compound; space group; system; functional; remark; result; experimental value
monoclinic Bi4CaCd4Sr; No. 10; biaxial ε∥ = +1.5%, (001) plane; PBE+D3(BJ); doubtful: the average over energy may be far from the value at the Fermi level itself, and can even change the other way; DOS within ~0.2 eV of EF 0.047 states/eV per atom; -
L1₁-ordered CuPt; -; biaxial ε∥ = +0.5%, (0001) plane; DFT (r2SCAN); -; "unit-cell edge length a 2.738 Å; unit-cell edge length c 12.69 Å; density 15.64 g/cm3; average nearest-neighbor distance 2.641 Å; shortest Cu–neighbor distance in the first coordination shell 2.641 Å; longest Cu–neighbour distance in the first coordination sphere 2.738 Å"; "unstrained CuPt (hongshiite, R-3m): density = 15.63 g/cm³; unstrained CuPt (L1_1 (rhombohedral, ordered), R-3m): a = 2.7, c = 12.9 Å"
rhombohedral FeNaO6Y2; No. 148; -; SevenNet-l3i5 (machine-learned potential); without LO-TO splitting; highest optical phonon frequency at Γ 598 cm^-1; -
tetragonal Al2CuIr; No. 123; at 8 GPa; DFT-PBEsol; -; min. optical phonon freq. at Γ (imag. as negative) 135.0 cm^-1; -
tetragonal HfO6Pb2Ti; No. 123; -; DFT (r2SCAN); -; calculated Eg (direct) 1.993 eV; -
FeAu7; I4/mmm; +2% uniaxial strain along [110]; EAM (force field); -; average volume per atom 16.3 Å³/atom; -
rhombohedral MnPSe3; No. 148; at 2 GPa; DFT (LDA); -; magnetization M 0.00 μB/atom; -
trigonal NiPdSi; No. 156; -; DFT-PBE; -; E_f -0.47 eV atom⁻¹; -
GeSi3O8; Immm; +3% biaxial strain in the (010) plane; GW (G₀W₀@PBE); -; calculated bandgap 5.46 eV; -
GaS2Tl; -; nanosheet; DFT (r2SCAN); doubtful; ionization potential 5.79 eV; -
tetragonal I2K2Na2O; No. 139; biaxial ε∥ = +1.2%, (001) plane; DFT-PBEsol; -; "unit-cell edge length a 5.275 Å; unit-cell edge length c 15.41 Å; density 3.051 g/cm3; average nearest-neighbor distance 2.586 Å; shortest Na–neighbor distance in the first coordination shell 2.218 Å; longest Na–neighbour distance in the first coordination sphere 2.218 Å"; -
rhombohedral AlGaO6Sc2; No. 146; -; DFT-PBE; -; min. optical phonon freq. at Γ (imag. as negative) 167.5 cm^-1; -